DFT-HSE06 run on BaAl4O7 (Pmn21, #31), gallium dopant on an aluminum site (site 2 of 2), dopant: Ga, 6.25% finished: calculated widest gap near the Fermi level = 5.917 eV, calculated gap between filled and empty levels = 5.917 eV
DFT-PBEsol run on (110)-oriented La4Sc surface (I4/mmm, #139), 5.1-Å-thick slab finished: work function = 2.99 eV
DFT-HSE06 run on orthorhombic-II hafnia, titanium dopant on a hafnium site, 1 in every 16 substituted finished: calculated widest gap near the Fermi level = 4.295 eV, calculated gap between filled and empty levels = 4.295 eV [measured: undoped HfO2 (phase not stated): band gap = 5.65 eV (300 K)]
r²SCAN+D3(BJ) run on BaCaPt2Ga2 (P-3m1, #164) finished: density of states within about 0.2 eV of the Fermi level = 0.488 states/eV per atom